First-principles data

Formula  Symmetry  System  Functional  Remark  Substitution energy E_sub [eV]
orthorhombic Y3ZrAs4  Cmmm, orthorhombic  Ge_As center (next to 4 Y and 2 Zr), sublattice concentration 1/16  PBEsol  -  1.13
monoclinic Ag2HgBr2I2  C2, monoclinic  Zn_Ag center (site 1 of 2), sublattice concentration 1/10  BEEF-vdW  doubtful: it includes the strain energy of another functional's geometry  -0.16
hexagonal SrAuSi  P-6m2, hexagonal  Pb_Si center, sublattice concentration 1/8  HSE06  doubtful: it includes the strain energy of another functional's geometry  0.09
tetragonal YNbO4  I41/a  Te substituting for Nb, 1 in 10  r²SCAN+rVV10  -  7.80